- ordered SrMo<sub>0.5</sub>W<sub>1.5</sub>S<sub>6</sub> (C2): r2SCAN meta-GGA ΔH<sub>mix</sub> relative to SrW<sub>2</sub>S<sub>6</sub> (C2/m) and SrMo<sub>2</sub>S<sub>6</sub> (C2/m) -1.082 meV atom⁻¹